[DFT-PBEsol] HfO2 (P42/nmc), neutral Hf vacancy, 24-atom cell: net μ_spin per cell = 4 Bohr magnetons, largest on-site spin moment = 0.546 Bohr magnetons
[AM05] AgCo2Cu (P-6m2), point defect Au_Co (next to 6 Co and 6 Cu), x_Au = 25% (remark: doubtful): net μ_spin per cell = 4.862 Bohr magnetons
[DFT-PBE] AlB2N3 (Cmc2_1), point defect N_i×, simulation box of 48 atoms: net μ_spin per cell = 1 Bohr magnetons, largest on-site spin moment = 0.319 Bohr magnetons
[DFT-PBE] HfSSe3Sn (P3m1), point defect V_Hf×, simulation box of 24 atoms (remark: doubtful: the moment doesn't fit the electron count, so bands are partly filled on this k-mesh): net μ_spin per cell = 0.556 Bohr magnetons, largest on-site spin moment = 0.142 Bohr magnetons
[DFT-r2SCAN] Pd3PtSi4Zr4 (Pm), vanadium atom occupying a Zr lattice site (site 2 of 4), substitution level 1/8: net μ_spin per cell = 0.978 Bohr magnetons, largest on-site spin moment = 1.585 Bohr magnetons
[DFT-PBEsol] Mg3NH3 (Pm-3m), neutral H vacancy, 56-atom cell (remark: doubtful): net μ_spin per cell = 0.999 Bohr magnetons
[DFT-PBEsol] Al2O3 (R3m), neutral Al vacancy (6-fold site), 35-atom cell: net μ_spin per cell = 2.996 Bohr magnetons, largest on-site spin moment = 0.417 Bohr magnetons
[DFT-r2SCAN] Rb2Se4Te (C2/m), point defect Nb_Te, x_Nb = 25%: net μ_spin per cell = 1 Bohr magnetons, largest on-site spin moment = 0.747 Bohr magnetons
[DFT-PBE] GeSiS2Se2 (P1), Br substituting for Se, 1 in 12: net μ_spin per cell = 1 Bohr magnetons, largest on-site spin moment = 0.148 Bohr magnetons
[DFT-PBE] MgY2Te4 (P-6m2), neutral Y vacancy, 28-atom cell (remark: doubtful: the moment doesn't fit the electron count, so bands are partly filled on this k-mesh): net μ_spin per cell = 1.275 Bohr magnetons, largest on-site spin moment = 0.609 Bohr magnetons
[DFT-PBEsol] lanthanum zinc titanate (R-3), point defect Hf_La, substitution level 1/6: net μ_spin per cell = 1 Bohr magnetons, largest on-site spin moment = 0.425 Bohr magnetons
[DFT-r2SCAN] Ge3Si3Sn2 (P3m1), point defect In_Sn (next to 1 Ge and 3 Si), x_In = 25% (remark: doubtful): net μ_spin per cell = 0.265 Bohr magnetons, largest on-site spin moment = 0.043 Bohr magnetons
[DFT-PBE] AsGaInSb (P3m1), point defect V_As× (next to 1 Ga and 3 In), simulation box of 32 atoms (remark: doubtful: the moment doesn't fit the electron count, so bands are partly filled on this k-mesh): net μ_spin per cell = 0.556 Bohr magnetons, largest on-site spin moment = 0.053 Bohr magnetons
[DFT (LDA)] thortveitite (Sc2Si2O7) (C2/m), Sb substituting for Si, 1 in 6: net μ_spin per cell = 1 Bohr magnetons, largest on-site spin moment = 0.294 Bohr magnetons
[DFT (LDA)] AlGa2P3 (P3m1), point defect Pb_Ga (site 3 of 4), substitution level 1/12 (remark: doubtful): net μ_spin per cell = 0.000 Bohr magnetons, largest on-site spin moment = 0.000 Bohr magnetons
[DFT-PBE] HfZr3O8 (I-42m), neutral Zr vacancy (site 1 of 2), 24-atom cell: net μ_spin per cell = 3.999 Bohr magnetons, largest on-site spin moment = 0.507 Bohr magnetons
[HSE03] Co2Mn2N (Cmmm), point defect O_N, substitution level 1/5: net μ_spin per cell = 49.74 Bohr magnetons, largest on-site spin moment = 3.068 Bohr magnetons
[DFT (LDA)] CoMg4O5 (R-3m), point defect N_O (site 1 of 3), x_N = 20%: net μ_spin per cell = 0.000 Bohr magnetons, largest on-site spin moment = 0.000 Bohr magnetons
[r²SCAN+D3(BJ)-ATM] Lu2NbO8Ta (P2), point defect F_O (site 2 of 4), substitution level 1/16: net μ_spin per cell = 1 Bohr magnetons, largest on-site spin moment = 0.375 Bohr magnetons
[r²SCAN+D3(BJ)-ATM] chalcopyrite-type zinc germanium diphosphide, point defect V_Zn×, simulation box of 40 atoms (remark: doubtful: the moment doesn't fit the electron count, so bands are partly filled on this k-mesh): net μ_spin per cell = 1.184 Bohr magnetons, largest on-site spin moment = 0.098 Bohr magnetons
[DFT-r2SCAN] GaIn2N5Sc2 (R3m), point defect N_i×, simulation box of 30 atoms: net μ_spin per cell = 1 Bohr magnetons, largest on-site spin moment = 0.236 Bohr magnetons
[BLYP+D3] BaI2Li4Se2 (P4/mmm), point defect Cl_Se, x_Cl = 12.5% (remark: doubtful): net μ_spin per cell = 0.107 Bohr magnetons, largest on-site spin moment = 0.020 Bohr magnetons
[DFT-r2SCAN] YAlO3 (R32), N substituting for O (next to 2 Al and 2 Y), 16.7% N: net μ_spin per cell = 1 Bohr magnetons, largest on-site spin moment = 0.594 Bohr magnetons
[DFT-r2SCAN] Hf3O8Zr (Pmm2), point defect In_Hf (site 1 of 2), substitution level 1/6: net μ_spin per cell = 1 Bohr magnetons, largest on-site spin moment = 0.148 Bohr magnetons
[DFT-PBE] Bi4BrCl3O4 (Amm2), point defect Bi_i×, simulation box of 24 atoms: net μ_spin per cell = 1 Bohr magnetons, largest on-site spin moment = 0.229 Bohr magnetons
[vdW-DF2] CrO3 (Ama2), Nb substituting for Cr, 1 in 8: net μ_spin per cell = 1 Bohr magnetons, largest on-site spin moment = 0.641 Bohr magnetons
[DFT-r2SCAN] CrNaSe2 (R-3m), point defect Mg_Cr, x_Mg = 25% (remark: doubtful: the moment doesn't fit the electron count, so bands are partly filled on this k-mesh): net μ_spin per cell = 8.298 Bohr magnetons, largest on-site spin moment = 2.940 Bohr magnetons
[DFT-PBEsol] LaLuO6Y2 (Pm), point defect V_Y× (4-fold site), simulation box of 30 atoms (remark: doubtful): net μ_spin per cell = 3 Bohr magnetons
[MS2] CsH2PO4 (P21/m), neutral H vacancy (1-fold site), 32-atom cell: net μ_spin per cell = 1 Bohr magnetons, largest on-site spin moment = 0.532 Bohr magnetons
[PBE+D2] AlB3P4 (P-43m), neutral P interstitial, 32-atom cell: net μ_spin per cell = 0.995 Bohr magnetons, largest on-site spin moment = 0.115 Bohr magnetons
[DFT-PBEsol] chromium sesquioxide (R-3c), point defect Cl_O, substitution level 1/24 (remark: doubtful): net μ_spin per cell = 0.007 Bohr magnetons, largest on-site spin moment = 2.167 Bohr magnetons
[revPBE+D3(BJ)] MgZnO2 (P3m1), neutral Zn vacancy (site 2 of 2), 32-atom cell: net μ_spin per cell = 1.989 Bohr magnetons, largest on-site spin moment = 0.376 Bohr magnetons